DFT results

Q: What does r2SCAN give for Au2AgCu2Zn2 (C2/m)?
A: The mean distance from the Zn site to its 13 nearest neighbours is 2.756 Å.